First-principles data

## SrMn<sub>2</sub>Pt<sub>3</sub> (space group P6/mmm)
r2SCAN results
calculated E<sub>g</sub>: 0.00 eV